According to r²SCAN shifted to the HSE06 gap, NaRhF5 (C2/c) has a refractive index along the c axis at 589 nm of 1.70, a n<sub>b</sub>(589 nm) of 1.72 and an index of refraction for 589 nm light polarized perpendicular to the bc-plane of 1.76.

According to r²SCAN shifted to the HSE06 gap, Hf<sub>2</sub>InPt<sub>2</sub>Sb (I-42d, no. 122) has a refractive index at 589 nm (E ⊥ c) of 5.15 and a refractive index along the c axis at 589 nm of 5.35.

According to r²SCAN shifted to the HSE06 gap, CuKPdS<sub>5</sub> (P2<sub>1</sub>/m, no. 11) has an index of refraction at 589 nm for light polarized 14° from the c-axis of 3.31, a n<sub>b</sub>(589 nm) of 3.99 and a real part of the refractive index at 589 nm with the electric field 27° off the a axis of 4.54.

According to r²SCAN shifted to the HSE06 gap, Pa2S5 (C2/c) has a n<sub>b</sub>(589 nm) of 4.32, a refractive index n for 589 nm light polarised normal to (001) of 4.35 and a refractive index along the a axis at 589 nm of 4.86.

According to r²SCAN+U shifted to the HSE06 gap, O<sub>6</sub>Ta<sub>2</sub>W (P4<sub>2</sub>/mnm, no. 136) has a refractive index at 589 nm (E ⊥ c) of 3.06 and a refractive index along the c axis at 589 nm of 5.30.

At the r²SCAN shifted to the HSE06 gap level, Ba<sub>12</sub>Ca<sub>3</sub>O<sub>36</sub>Ru<sub>8</sub>Sr (P-3m1, no. 164) shows a refractive index at 589 nm (E ⊥ c) of 2.30 and a refractive index along the c axis at 589 nm of 2.53.

According to r²SCAN+U shifted to the HSE06 gap, AgBiCoF<sub>6</sub> (P-31c, no. 163) has a refractive index at 589 nm (E ⊥ c) of 1.72 and a refractive index along the c axis at 589 nm of 1.65.

At the r²SCAN+U shifted to the HSE06 gap level, lutetium nickelate perovskite (P2<sub>1</sub>/c, no. 14) shows a refractive index at 589 nm nearly normal to the ab plane of 2.42, a n<sub>b</sub>(589 nm) of 2.58 and a real part of the refractive index at 589 nm with the electric field 9° off the a axis of 2.70.